DFT-HSE06 gives Sr5In2P6(110) [Pbam, No. 55] (top layer a half layer of Sr, then P, from the bulk band edges) an ionization energy of 2.88 eV.

DFT-r2SCAN predicts that a substitutionally disordered alloy of La3Ir0.625Nb0.375O7 [Cmcm, No. 63] has an atomic volume of 14.8 Å^3/atom.

DFT-r2SCAN predicts that an As-on-Ga antisite complexed with N substituting for As (AsGa–NAs) in GaAs has an E_b for As_Ga× + N_As× → (As_Ga–N_As)× (positive = bound) of 0.96 eV.

DD-RSH-CAM gives O vacancy in Ca2PdO4 [Pbam] (site 4g at 0.21 0.05 0) (remark: further charges may be stable) a charge-state transition level (+/0) referenced to the VBM of 1.51 eV, a donor ionization energy (+/0) of 2.00 eV, an acceptor ionization energy (0/-) of 1.73 eV, a charge-state transition level (0/-) under the CBM of 1.78 eV, a charge-state transition level (-/2-) referenced to the VBM of 2.71 eV and a charge-state transition level (-/2-) under the CBM of 0.81 eV.

DFT-r2SCAN predicts that the (110) surface of Ba5Ag2 [C2/c] (ending in Ba over Ag) has a work function of 2.34 eV.

DFT-r2SCAN gives a neutral Zr vacancy (VZr) in Zr5NiSb3 [P6_3/mcm, No. 193] (site 4d at 1/3 2/3 0, Zr-rich) a formation enthalpy of 1.35 eV.

r2SCAN+rVV10 with HSE06 band edges gives F substituting for Se (FSe) in Y2TeSe2 [Immm, No. 71] a charge-state transition level (+/0) referenced to the VBM of 2.11 eV and a donor ionization energy (+/0) of 0.03 eV.

DFT-r2SCAN gives Sc3ZrO(100) [Cm, No. 8] (top layer Sc3Zr, then O and Sc) a work function of 3.91 eV.

r2SCAN with HSE06 band edges gives Hf on Ba's site in BaHf(BO3)2 [R-3c] a charge-state transition level (2+/+) referenced to the VBM of 4.10 eV, a charge-state transition level (2+/+) under the CBM of 2.50 eV, a charge-state transition level (+/0) referenced to the VBM of 4.66 eV, a donor ionization energy (+/0) of 1.93 eV, an acceptor ionization energy (0/-) of 5.21 eV and a charge-state transition level (0/-) under the CBM of 1.39 eV.

r2SCAN+rVV10 predicts that the (001) surface of C26H24MnN6O2S2 [P-1] (ending in half a plane of Mn over H, CN, N, C, C2H and HN, from the bulk band edges) has an ionization energy of 5.24 eV.

r2SCAN+rVV10 with HSE06 band edges gives Se on S's site in Bi4Se3S3 [Pmc21] (site 2b at 0.5 0.45 0.27) (remark: further charges may be stable) a charge-state transition level (2+/0) referenced to the VBM of 0.37 eV and a charge-state transition level (2+/0) under the CBM of 1.31 eV.

r2SCAN with HSE06 band edges predicts that the Li interstitial (Li_i) in Y2(CN2)3 [C2/m, No. 12] has a charge-state transition level (+/0) referenced to the VBM of 3.35 eV and a donor ionization energy (+/0) of 0.22 eV.

DD-RSH-CAM predicts that Co on Ba's site in tetragonal BaTiO3 [P4mm] (remark: further charges may be stable; By its imaginary polar vibration the perfect crystal would distort at 0 K, and these numbers are for the undistorted form) has a charge-state transition level (3+/+) referenced to the VBM of 0.69 eV, a charge-state transition level (3+/+) under the CBM of 3.65 eV, a charge-state transition level (+/0) referenced to the VBM of 1.17 eV and a donor ionization energy (+/0) of 3.17 eV.

r2SCAN with HSE06 band edges predicts that interstitial H in Zn3(AsO4)2 [P21/c] (in the growth that favours it most) (remark: further charges may be stable) has a formation energy (E_F = E_g/2) of 0.28 eV.

DFT-r2SCAN gives La substituting for Hf complexed with the Cu interstitial (La_Hf–Cu_i) in monoclinic HfO2 [P2_1/c, No. 14] an E_b for La_Hf× + Cu_i•• → (La_Hf–Cu_i)•• (positive = bound) of 1.08 eV, an E_b for La_Hf′ + Cu_i•• → (La_Hf–Cu_i)• (positive = bound) of 0.61 eV, an E_b for La_Hf′ + Cu_i• → (La_Hf–Cu_i)× (positive = bound) of 0.41 eV and an E_b for La_Hf′ + Cu_i′ → (La_Hf–Cu_i)′′ (positive = bound) of 0.12 eV.

DFT-r2SCAN predicts that the (001) surface of BaLa2In2O7 [P42/mnm] (ending in Ba2O2 over O and, on the other side, ending in O over 2 In) has a surface energy γ̄ (mean of top and bottom surfaces) of 0.97 J m-2, a surface LUMO depth below the bulk conduction band minimum of 1.11 eV and a directionally averaged mean tensile surface stress f of 1.0 N/m.

DFT-HSE06 gives Ca2Bi2O2S3(10-1) [C2/m, No. 12] (top layer Ca, then O, from the bulk band edges) a conduction band minimum below the vacuum level of 2.33 eV.

DFT-r2SCAN predicts that MgPd2PtO6(001) [Cmmm, No. 65] (top layer Pd2O2, then MgPtO4 and, on the other side, top layer MgPtO4, then Pd2O2) has a surface energy γ̄ (mean of top and bottom surfaces) of 1.66 J m-2 and a directionally averaged mean tensile surface stress f of 0.8 N/m.

r2SCAN with HSE06 band edges gives a Mo-on-Mg antisite (MoMg) in Sr2MgMoO6 [I4/m, No. 87] (in the growth that favours it most) (remark: further charges may be stable) a formation energy (E_F = E_g/2) of -5.60 eV.

DFT-r2SCAN gives Cr and W on each other's sites in La3CrWO6S3 [P63/m] (charge: 0) a formation energy of a close antisite pair of 4.54 eV.

r2SCAN+rVV10 predicts that C21H14NOP [P2_1, No. 4] has a minimum carbon–hydrogen bond distance d_min of 1.08 angstrom, a minimum carbon–nitrogen bond distance d_min of 1.16 angstrom, a minimum C–C interatomic distance of 1.35 angstrom and a minimum phosphorus–oxygen bond distance d_min of 1.49 angstrom.

r2SCAN with HSE06 band edges gives N substituting for O (N_O) in zircon-type LuVO4 (in the growth that favours it most) a formation energy in the +1 charge state with the Fermi level at the valence band maximum of 1.64 eV, a formation energy in the 0 charge state with the Fermi level at the valence band maximum of 3.02 eV and a formation energy in the -1 charge state with the Fermi level at the valence band maximum of 5.29 eV.

DFT-r2SCAN gives the (001) surface of NbO2 [C2/m] (ending in NbO3 over Nb) an isotropic part of the surface stress tensor (positive for tension) of 5.0 N/m.

DFT-HSE06 gives Al on Sn's site next to Ga on Sn's site in rutile SnO2 [P42/mnm] an E_b for Al_Sn× + Ga_Sn′ → (Al_Sn–Ga_Sn)′ (positive = bound) of 0.37 eV and an E_b for Al_Sn′ + Ga_Sn′ → (Al_Sn–Ga_Sn)′′ (positive = bound) of -0.40 eV.